{"compound": "bare Cu(111)", "system": "full inhibitor layer of methoxytrimethylsilane (bound by SiMe3(OMe) → SiC4H11O* + ½ H2), 1.48 nm² cell, 2.7 molecules per nm²", "method": "r2SCAN+rVV10", "remark": "the full layer is bonded otherwise than a lone molecule; the full layer is unfavourable at 200 °C and 100 Pa; this layer may not form", "maximum gap diameter in the layer after loss of its most weakly bound molecule [angstrom]": 4.8, "A_vdW/A_surface, with A_vdW the area covered by the molecules' van der Waals spheres": 0.92, "largest opening diameter [angstrom]": 1.2, "mean h_top of the molecules, measured from the surface [angstrom]": 5.4}
{"compound": "CoCp2 adsorbed on bare α-Al2O3(0001)", "system": "associative (non-dissociative) adsorption at 0.73 nm⁻²", "method": "rev-vdW-DF2//r2SCAN+rVV10", "remark": "not checked against measurements; partly dissociated, with a bond stretched by over 18%; a dense layer's value rather than a lone molecule's", "ΔE_ads (negative means binding) [eV]": -0.85}
{"compound": "V_O + H near the interface of a-Al2O3 on a-InGaZnO4", "system": "d_int = 5.1 Å (in a-Al2O3, from interface #1)", "method": "TASK", "remark": "one site in one model; shallow levels aren't counted; the passivant doesn't stay bonded at the defect", "thermodynamically stable charge state with E_F at the valence band maximum of amorphous InGaZnO4 [e]": 3, "charge state of lowest formation energy at the conduction band minimum of amorphous InGaZnO4 [e]": 1}
{"compound": "hydrolysis of the Ge-Ge bond in GeH(OH)2-GeH3 (a cluster model of germanium) in aqueous solution", "system": "3 additional explicit water molecules, pure water, direct pathway without an adduct", "method": "PBE0-D3(BJ)/SMD//B3LYP-D4", "remark": "this method missed its lab check; the change with temperature is unreliable; ωB97M-V's barriers for Ge and SiGe are far above those from measured etch rates", "log10 of the per-bond transition state theory rate in s⁻¹ at 80 °C in pure H2O": -9.2, "log10 of the per-bond transition state theory rate in s⁻¹ at 160 °C in pure H2O": -6.8}
{"compound": "orthorhombic AuTe2Cl", "space_group": "Cmcm", "system": "r2SCAN-optimized geometry with lattice parameters a < c < b", "method": "r2SCAN+SOC", "remark": "without dispersion, so weakly bound layers or chains may lie too far apart; its Fermi surface is small, so slight doping could change this greatly", "ρ₀λ product along a (constant mean free path approximation) [×10⁻¹⁶ Ω m²]": 110, "ρ₀λ product along b (constant mean free path approximation) [×10⁻¹⁶ Ω m²]": 3090, "ρ₀λ product along c (constant mean free path approximation) [×10⁻¹⁶ Ω m²]": 138, "ρλ (constant λ, from direction-averaged σ) [×10⁻¹⁶ Ω m²]": 180}
{"compound": "gas-phase reaction GeMe3(vinyl) → GeHMe3 + C2H2", "method": "transition-state theory on CCSD(T)//PBE0-D3(BJ)", "remark": "not checked against measurements", "log10 of the high-pressure-limit unimolecular rate constant k∞ in s⁻¹ at 200 °C": -27.0, "log10 of the high-pressure-limit unimolecular rate constant k∞ in s⁻¹ at 300 °C": -19.9, "log10 of the high-pressure-limit unimolecular rate constant k∞ in s⁻¹ at 400 °C": -14.9}
{"compound": "Mo(110) slab with a p(2×1) array of O adatoms in threefold-coordinated hollows (½ monolayer)", "system": "C atom (bonded to 3 H and O) of intact adsorbed MeOH, at a coverage of 0.89/nm²", "method": "PBEsol ΔSCF on r2SCAN+rVV10 geometries", "C 1s core-electron binding energy (CEBE) from E_F on a scale anchored to one measured line [eV]": 286.58}
{"compound": "greenockite (cadmium sulphide)", "system": "F atom occupying a S lattice site, atoms exchanged with reservoirs of the pure elements", "method": "rev-vdW-DF2 with HSE06 band edges", "remark": "not checked against measurements", "defect formation enthalpy with the Fermi energy at midgap [eV]": -1.70, "lowest-formation-energy charge state at midgap [e]": 1}
{"compound": "single W atom on freestanding pristine monolayer MoS2 in the 1H phase", "system": "transition state for permeation through the layer", "method": "r2SCAN+rVV10", "energy penalty for distorting the sheet [eV]": 9.36}
{"compound": "α-cristobalite SiO2(101) surface with 4.9 single silanol groups per nm²", "system": "band of the N-N stretch of NH2 bonded to Hf and N (mixed with the wag of NH2 bonded to Hf and N; one mode per cell) at the reacting site after the step O-HfCl3* + N2H4 → O-HfCl2(NHNH2)* + HCl (earlier: HfCl4 binds at O-H and loses Cl as HCl), cell area 1.6 nm²", "method": "PBEsol", "remark": "not checked against measurements; the product may have lower forms; rough, from few k-points", "in-plane IR intensity per cell (x + y) [km/mol]": 25}
{"compound": "reaction Rh(acac)* + O* → Rh(CH3C(O)CHC(CH2)O)* + OH* on Rh(211)", "system": "acac: acetylacetonate", "method": "harmonic transition-state theory on r2SCAN+rVV10//rev-vdW-DF2", "remark": "the same calculation in rev-vdW-DF2 missed its lab check on barriers; the slab's lower magnetic state isn't used", "log10 of the forward rate constant in s⁻¹ at 200 °C, per site at unit coverages": 2.8, "log10 of the forward rate constant in s⁻¹ at 300 °C, per site at unit coverages": 4.4, "log10 of the forward rate constant in s⁻¹ at 400 °C, per site at unit coverages": 5.6, "base-10 logarithm of the per-site reverse rate constant in s⁻¹ at 300 °C and unit coverages": -2.0}
{"compound": "initially bare (110)-oriented rutile TiO2 after a surface uptake of 3.5 × 10¹⁴ HBr/cm²", "system": "1.15 nm² surface cell", "method": "HSE06//r2SCAN+rVV10", "remark": "sensitive to the slab's thickness", "VBM of the upper half of the slab vs. vacuum [eV]": -7.68, "LUMO level of the upper half of the slab relative to vacuum [eV]": -5.29}
{"compound": "Si2H6 on mono-Cl-terminated Si(100)-(2×1), both dimer atoms carrying one Cl each", "system": "associative (non-dissociative) adsorption at 0.85 nm⁻²", "method": "r2SCAN+rVV10", "remark": "at best metastable, as a reacted form is lower in r2SCAN+rVV10; some Bader basins are ill defined", "net QTAIM charge of the adsorbate [e]": 0.01}
{"compound": "β-Si3N4(0001) with 6.0 × 10¹⁴ NH2/cm² and 6.0 × 10¹⁴ NH/cm²", "system": "etch step (*N)HfF3 + H2O(g) → *NH + HfF3(OH)(g) (H2O breaking the last Hf-N back bond; once the site has reacted with 2 HF; Hf in place of the reacting Si atom; the site also has a dative bond to *NH2), 1.50 nm² surface cell", "method": "r2SCAN+rVV10", "highest occupied level of the slab relative to the vacuum level before reaction [eV]": -5.11, "lowest unoccupied orbital energy of the initial slab on the absolute vacuum scale [eV]": -0.99, "E_HOMO − E_vac of the slab (after the step, any gaseous product desorbed) [eV]": -4.28, "E_LUMO of the reacted slab (E_vac = 0, any gas product removed) [eV]": -0.55}
{"compound": "InGaZnO4 (amorphous, low density, 5.24 g/cm³)", "system": "Ga atom (bonded to 4 O; 3.94 Å from the defect) (the higher in coupling of 2 such) at interstitial H (charge +1; as a hydroxyl; nearest metals Zn at 2.7 Å, Zn at 2.7 Å, Zn at 2.7 Å, Zn at 3.5 Å and In at 3.8 Å)", "method": "HSE06 on r2SCAN geometries", "remark": "such values missed their lab check; a learned potential made the glass", "⁷¹Ga QCC (C_Q) [MHz]": 11.2}
{"compound": "c-boron phosphide", "system": "Cl at an interstitial site", "method": "HSE06", "remark": "a lower state may be missing; a charge may not be stable; this method missed its lab check", "minimum stable charge state [e]": -1}
{"compound": "ZrO2 glass", "system": "reaction Zr-O + HCl → Zr-Cl + H-O of one molecule with one Zr-O bond, a single typical 2.18 Å bond between the attacked Zr (bound to 7 O) and the leaving O (bound to 3 Zr, angles to the bond 102° and 103°)", "method": "PBE0-D3(BJ) on r2SCAN+rVV10 geometries", "remark": "a learned potential made the glass", "theoretical band gap at Γ of the host cell before the molecule is added [eV]": 5.95}
{"compound": "one Ag adatom on free-standing monolayer 1H-MoS2 with a 21.8° pentagon-heptagon tilt boundary containing S-S bonds", "method": "r2SCAN+rVV10", "remark": "not checked against measurements; the path didn't fully converge; assumes that the spin changes freely", "barrier to cross the sheet from its landing position [eV]": 1.09}
{"compound": "cleavage of the SnCl3–NCO bond in gas-phase SnCl3(NCO)", "method": "PBE0-D3(BJ)//ωB97X-D3(BJ)", "remark": "not checked against measurements", "bond dissociation energy D_0 [eV]": 3.40}
{"compound": "amorphous Ga-Zn-O with Ga:Zn = 1:5", "system": "O atom (bonded to 1 Ga and 3 Zn; 3.15 Å from the defect) at interstitial H (charge +1; as a hydroxyl; nearest metals Zn at 2.4 Å, Zn at 2.4 Å, Zn at 2.6 Å, Zn at 2.8 Å and Zn at 2.8 Å)", "method": "HSE06 on r2SCAN geometries", "remark": "such values missed their lab check; a learned potential made the glass; includes a lasting rearrangement of the glass", "C_Q(¹⁷O) [MHz]": 2.07}
{"compound": "Gd-substituted polar orthorhombic HfO2 with Gd on 12.5% of cation sites and 3.12% of the O sites vacant to compensate it", "system": "film orientation (001), biaxial strain -2%, alloy model: one Hf28Gd4O62 SQS, domain state: single, tensor axes: 1 = long axis, 3 = P direction from the fluorite reference", "method": "PBEsol", "remark": "not checked against measurements", "C44 [GPa]": 75, "C55 [GPa]": 72, "C66 [GPa]": 109}
{"compound": "Al vacancy on the Al termination of C15-phase Al2Lu(111)", "system": "unreconstructed surface, lowest-energy termination", "method": "RPBE", "remark": "not checked against measurements", "effective formation energy, measured from the perfectly stoichiometric bulk crystal at 300 °C [eV]": 0.91}
{"compound": "the reaction cyclo[CCCHCHCH]* → CCHCHCHC* on Si-terminated C49-TiSi2(021) (axes a < c < b)", "method": "RPBE//rev-vdW-DF2", "remark": "a much lower path may exist", "barrier height from the adsorbed reactant to the transition state [eV]": 1.25}
{"compound": "the intermediate in the aqueous oxidation of the Si-H bond of SiH2(GeH3)-H (a cluster model of SiGe) by peracetic acid", "system": "3 further explicit waters, etchant at 1 mol/L, multistep oxidation; at this point: adduct", "method": "ωB97M-V/SMD//B3LYP-D4", "Wiberg bond index of the Si–H bond to the leaving group": 0.89, "IAO net charge q(Si) of the central atom [e]": 0.64, "IAO charge on the leaving H [e]": -0.18, "Wiberg bond order (WBO) of the new silicon–oxygen bond": 0.32}
{"compound": "hydrogenated amorphous silicon carbonitride (SiCN:H) with 21% H (modelled as Si46N32C26H28)", "system": "one HCl molecule", "method": "r2SCAN+rVV10", "remark": "not checked against measurements; the glass is a bond-switching model; for the intact gas, which may also react with the glass; in some cells counted from a lower form of the glass", "solution energy at the most stable site (relative to the free gas, negative if bound, median of 5 cells) [eV]": -0.58, "ZPE-corrected solution energy at the most stable site (relative to the free gas, negative if bound, median of 5 cells) [eV]": -0.54}
{"compound": "hexagonal SrPtAs", "space_group": "P63/mmc", "system": "r2SCAN-optimized geometry", "method": "HSE06 + Boltzmann transport with a constant relaxation time", "remark": "the same calculation in r2SCAN missed its lab check on Hall coefficients for a constant mean free path; so anisotropic that a polycrystal's value can lie far from the mean", "ordinary low-field Hall coefficient R_H for B ∥ a at 295 K (negative for electrons) [×10⁻¹⁰ m³/C]": 2.68, "weak-field ordinary Hall constant at 295 K for a c-axis field (positive if hole-like) [×10⁻¹⁰ m³/C]": 5.07, "ordinary Hall effect (OHE) coefficient averaged over orientations at 295 K (weak field, negative for electrons) [×10⁻¹⁰ m³/C]": 3.48}
{"compound": "fluorinated beta-Ga2O3(010), 11.6 F/nm²", "system": "reaction Ga(py)* + pyridine(g) → Ga(py)2* (py = pyridine) at a top Ga atom (originally bonded to 3 F and 2 O), 1.37 nm² surface cell", "method": "r2SCAN+rVV10", "remark": "not checked against measurements; a state may be metastable; crowded by its periodic images; the surface is metastable, as it has a lower form", "ΔE_uptake of the ligand [eV]": -0.10}
{"compound": "amorphous indium gallium zinc oxide with an atomic ratio of In:Ga:Zn = 1:1:2", "system": "H atom (of a hydroxyl; nearest O at 0.984 and 1.85 Å; its O has Ga at 1.85 Å (which has 4 O), In at 2.36 Å (4 O), In at 2.44 Å (5 O)) at interstitial H (charge -1; as a hydroxyl; nearest metals Ga at 2.4 Å, In at 2.7 Å, In at 2.8 Å, Zn at 3.0 Å and In at 3.0 Å)", "method": "LAK on r2SCAN geometries", "remark": "such values missed their lab check, which had only other elements; a learned potential made the glass; it may ionize in a larger cell; metals trap two of the electrons, and in HSE06 such forms are almost never as stable as charge +1; includes a lasting rearrangement of the glass", "quadrupolar coupling C_Q(²H) [MHz]": 0.238, "EFG asymmetry parameter η": 0.08}
{"compound": "Au", "space_group": "Fm-3m", "method": "RPBE on rescaled r2SCAN geometries", "bulk density of states at the Fermi energy [states/(eV atom)]": 0.295}
{"compound": "NH2 on Ru(0001) in the presence of preadsorbed EtCp (1.3 ligands/nm²)", "system": "surface cell area 1.59 nm²", "method": "RPBE//rev-vdW-DF2", "remark": "the same calculation in rev-vdW-DF2 missed its lab check on clean surfaces; the clean surface's cell may differ in width", "adsorption energy difference from the bare surface (positive if weaker) [eV]": -0.11}
{"compound": "hexagonal cobalt (Co)", "space_group": "P63/mmc", "system": "decohesion at a (0001) layer of interstitial carbon atoms, Γ_C = 4.78 nm⁻² (1 per 4 primitive 2D cells), cell charge q = 0, cleaved between atomic planes spaced by 1.98 Å", "method": "r2SCAN on rescaled PBEsol geometries", "remark": "not checked against measurements", "change in rigid work of separation per C atom relative to the pure crystal [eV]": 0.39, "maximum traction under rigid separation (estimated at the PBEsol peak-traction opening) [GPa]": 37.5, "peak traction change Δσ_max/σ_max,0 relative to the pure crystal (estimated at the PBEsol peak opening) [%]": 8.1}
{"compound": "cubic indium(III) phosphide", "space_group": "F-43m", "system": "Al atom occupying an In lattice site, neutral charge state, defect density 1×10²⁰ cm⁻³", "method": "HSE06 (partly with r2SCAN force constants) + T-matrix and Boltzmann transport", "remark": "the same calculation in r2SCAN missed its lab check", "lattice thermal conductivity κ_L at 300 K for a boundary mean free path of 20 nm [W/m·K]": 4.08, "lattice thermal conductivity κ_L at 300 K for a boundary mean free path of 100 nm [W/m·K]": 9.60, "lattice thermal conductivity κ_L at 300 K for a boundary mean free path of 1000 nm [W/m·K]": 21.7}